Crystal; Symmetry; Case; Method; Remark; Result
Sn4Fe4Os3RuZr4; P-43m, No. 215; -; GGA-PBEsol; -; formation energy from the elements -0.30 eV atom⁻¹
Hg2Cd3Se5; Cm, No. 8; Te(Se) center (site 3 of 5), 1 in 15; LDA; doubtful: it includes the strain energy of another functional's geometry; substitution energy E_sub 0.36 eV
Al3PdIr2Zr3; -; slab cut parallel to the (10-10) plane, about 12 Å thick (on the ordered crystal's own axes), with Hf for the outermost Zr; HSE06; -; density of states within about 0.2 eV of the Fermi energy 0.478 states/eV per atom
Ga6N5P; R3, No. 146; Va(N)^0 center (site 1 of 3), 24-atom cell, from the pure elements; r²SCAN+D4; doubtful: it includes the strain energy of another functional's geometry; defect formation energy 3.41 eV